formula & space group & system & functional & E_ad of O using r²SCAN [eV] \\
\hline
Co3Mn & Fm-3m, #225 & (110) surface & r2SCAN meta-GGA & -0.913 \\